Simulation summary

1. HfAuCl6 (space group P-1, no. 2): HSE06+D3(BJ) density of states within about 0.2 eV of the Fermi level 0.537 states/eV per atom
2. LaRh2Si2N (space group I4/mmm, no. 139), +3% (100) biaxial strain: DFT-HSE06 density of states within about 0.2 eV of the Fermi level 0.289 states/eV per atom, energy relative to the unstrained cell 23.51 meV/atom, mean in-plane stress, positive in tension 7.787 GPa
3. Au2SnSb (space group R-3m, no. 166), +1.5% (11-20) biaxial strain: optB88-vdW density of states within about 0.2 eV of the Fermi level 0.499 states/eV per atom, mean Fermi velocity 9.405 10⁵ m/s, energy relative to the unstrained cell 2.655 meV/atom, mean in-plane stress, positive in tension 1.062 GPa
4. Ca2Ag3 (space group Immm, no. 71): DFT-r2SCAN density of states within about 0.2 eV of the Fermi level 0.457 states/eV per atom, Drude plasma energy (mean over directions) 5.363 eV, resistivity times mean free path, ρλ (mean over directions) 13.50 10⁻¹⁶ Ω m²